| formula | space group | case | theory | mean atomic volume [Å3/atom] |
|---|---|---|---|---|
| Pb₂SeTe | Pmc2₁ | - | DFT-PBEsol | 38 |
| RbO2Cl | Cmcm | +1% biaxial strain in the (001) plane | r2SCAN+D4 | 20 |
| ScTaO₄ (scandium orthotantalate) | I4̄m2 | - | SCAN | 13 |
| Al₆Co₄NbTa | I4/mmm | - | r2SCAN+rVV10 | 13 |
| ZrHf₂C | C2/m | - | DFT-HSE06 | 19 |
| SnHfTe₄ | P3m1 | - | r2SCAN+D3(BJ) | 32 |
| SrS₂ (strontium disulfide) | I4/mcm | at 3 GPa | DFT-PBEsol | 22 |
| HfSn₂GeP₄ | Cm | - | PET-MAD-S 1.6 (machine-learned potential) | 27 |
| BeRbAs | P6̄m2 | - | DFT (LDA) | 23 |
| GeSi4 | I-4m2 | at 1.5 GPa | DFT-r2SCAN | 20 |
| Sn₂Co₂Ni | P3m1 | - | DFT-HSE06 | 15 |
| Al₅GaP₅Sb | P3m1 | - | PET-OMat-S (machine-learned potential) | 22 |